Compound & System & Functional & Remark & Minimum segregation energy over all sites, relative to the most stable bulk Rh site (negative if bound) [eV] \\
\hline
fcc Rh Σ9 (114)[1-10] symmetrical tilt grain boundary containing Sn & segregant areal density 0.82 nm^-2 & GGA-PBEsol & the same calculation in r2SCAN missed its lab check & -0.70 \\